DFT results

1. 4H-silicon carbide, Ta substitutional on Si, site 2a at 0 0 0, in the growth that favours it most: r2SCAN with HSE06 band edges (remark: further charges may be stable) formation energy with Fermi level at valence band top (charge +1) 1.52 eV, formation energy with Fermi level at valence band top (charge 0) 3.87 eV, formation energy with Fermi level at valence band top (charge -1) 7.44 eV
2. lanthanum scandium aluminum oxide La2ScAlO6 (P21/c), vacancy on the Sc sublattice, in the growth that favours it most: r2SCAN with HSE06 band edges (remark: further charges may be stable) formation energy with Fermi level at valence band top (charge +1) 3.71 eV, formation energy with Fermi level at valence band top (charge -1) 6.22 eV, formation energy with Fermi level at valence band top (charge -3) 8.43 eV
3. LaSrSbTe (R3m), vacancy on the Sb sublattice, in the growth that favours it most: r2SCAN+rVV10 with HSE06 band edges (remark: further charges may be stable) formation energy with Fermi level at valence band top (charge +3) -0.65 eV, formation energy with Fermi level at valence band top (charge +2) -0.58 eV, formation energy with Fermi level at valence band top (charge +1) 0.27 eV, formation energy with Fermi level at valence band top (charge 0) 1.16 eV
4. 3R-MoSeS (R3m), Mo vacancy, in the growth that favours it most: r2SCAN+rVV10 with HSE06 band edges (remark: further charges may be stable) formation energy with Fermi level at valence band top (charge +2) 5.04 eV, formation energy with Fermi level at valence band top (charge +1) 4.31 eV, formation energy with Fermi level at valence band top (charge 0) 4.23 eV, formation energy with Fermi level at valence band top (charge -1) 4.59 eV, formation energy with Fermi level at valence band top (charge -2) 5.32 eV, formation energy with Fermi level at valence band top (charge -3) 6.47 eV
5. mercury cadmium sulfide HgCd2S3 (Cc), Ni substitutional on Cd, site 4a at 0.5 0.08 0.5, in the growth that favours it most: r2SCAN+rVV10 with HSE06 band edges formation energy with Fermi level at valence band top (charge +1) 0.22 eV, formation energy with Fermi level at valence band top (charge 0) 0.54 eV, formation energy with Fermi level at valence band top (charge -1) 2.27 eV
6. calcium bismuth selenide Ca2Bi2Se5 (P-3m1), vacancy on the Ca sublattice, in the growth that favours it most: r2SCAN+rVV10 with HSE06 band edges formation energy with Fermi level at valence band top (charge 0) 1.30 eV, formation energy with Fermi level at valence band top (charge -1) 1.31 eV, formation energy with Fermi level at valence band top (charge -2) 1.36 eV
7. strontium zinc antimonide SrZn2Sb2 (P-3m1), vacancy on the Sb sublattice, in the growth that favours it most: r2SCAN+rVV10 with HSE06 band edges (remark: further charges may be stable) formation energy with Fermi level at valence band top (charge +1) 1.89 eV, formation energy with Fermi level at valence band top (charge 0) 2.26 eV
8. K2(OH)Br (P21/m), interstitial O, in the growth that favours it most: r2SCAN with HSE06 band edges formation energy with Fermi level at valence band top (charge +1) 1.04 eV, formation energy with Fermi level at valence band top (charge 0) 1.89 eV, formation energy with Fermi level at valence band top (charge -1) 5.63 eV, formation energy with Fermi level at valence band top (charge -2) 10.15 eV
9. scandium(III) sulfide (Sc2S3) (P-1), Hf substitutional on Sc, site 2i at 0.33 0.84 0.48, in the growth that favours it most: r2SCAN with HSE06 band edges formation energy with Fermi level at valence band top (charge +1) -1.85 eV, formation energy with Fermi level at valence band top (charge 0) 0.35 eV
10. scandium indium oxide ScInO3 (R-3), F substitutional on O, in the growth that favours it most: r2SCAN with HSE06 band edges formation energy with Fermi level at valence band top (charge +1) -2.76 eV, formation energy with Fermi level at valence band top (charge -1) 6.46 eV
11. HfKS2F (P21/m), Pm substitutional on K, in the growth that favours it most: r2SCAN with HSE06 band edges (remark: further charges may be stable) formation energy with Fermi level at valence band top (charge +2) -3.06 eV
12. Ba2B4Se13 (P21/c), Br substitutional on Se, site 4e at 0.46 0.23 0.94, in the growth that favours it most: r2SCAN with HSE06 band edges formation energy with Fermi level at valence band top (charge +1) 0.56 eV, formation energy with Fermi level at valence band top (charge 0) 1.34 eV, formation energy with Fermi level at valence band top (charge -1) 2.25 eV
13. IrSbP (P21/c), vacancy on the P sublattice, in the growth that favours it most: r2SCAN with HSE06 band edges (remark: further charges may be stable) formation energy with Fermi level at valence band top (charge 0) 2.63 eV, formation energy with Fermi level at valence band top (charge -1) 2.73 eV
14. monoclinic zirconia, vacancy on the Zr sublattice, in the growth that favours it most: r2SCAN with HSE06 band edges (remark: further charges may be stable) formation energy with Fermi level at valence band top (charge +2) 5.24 eV, formation energy with Fermi level at valence band top (charge +1) 5.39 eV, formation energy with Fermi level at valence band top (charge 0) 6.28 eV, formation energy with Fermi level at valence band top (charge -1) 8.19 eV, formation energy with Fermi level at valence band top (charge -2) 10.20 eV, formation energy with Fermi level at valence band top (charge -4) 13.87 eV
15. rutile tin dioxide (P42/mnm), Mg interstitial, in the growth that favours it most: r2SCAN with HSE06 band edges (remark: further charges may be stable) formation energy with Fermi level at valence band top (charge +2) -3.43 eV, formation energy with Fermi level at valence band top (charge +1) -0.69 eV, formation energy with Fermi level at valence band top (charge 0) 2.12 eV
16. magnesium thioaluminate (MgAl2S4) (R-3m), H interstitial, in the growth that favours it most: r2SCAN+rVV10 with HSE06 band edges formation energy with Fermi level at valence band top (charge +1) 0.05 eV, formation energy with Fermi level at valence band top (charge -1) 2.84 eV